aqueous-phase scission of the niobium–oxygen bond in NbO(OH)₂-ONbO(OH)₂ (a molecular model for Nb₂O₅) by HF, microsolvated by 3 extra waters, 1 mol/L etchant, metal binds the entering ligand first
functional: LC-ωPBE-D3(BJ)/SMD//B3LYP-D4
remark: this method missed its lab check; the change with temperature is unreliable; the metal has fewer neighbors than in many solids, so may react far more easily than its film; the metal may hold too few waters; ωB97M-V's barriers on metals are below measured ones; forms with a further bridge, which can be much lower, were left out
lg(k/s⁻¹) per bond from Eyring theory at 80 °C and c(etchant) = 1 mol/L: 7.8

aqueous-phase scission of the silicon–germanium bond in Si(OH)F₂-GeH₃ (a molecular model for SiGe) by HF, 1 M etchant, 3 more waters treated explicitly, associative channel
functional: ωB97M-V/C-PCM//B3LYP-D4
remark: this method missed its lab check; the change with temperature is unreliable; ωB97M-V's barriers for Ge and SiGe are far above those from measured etch rates
lg(k/s⁻¹) per bond from Eyring theory at 80 °C and c(etchant) = 1 mol/L: -0.7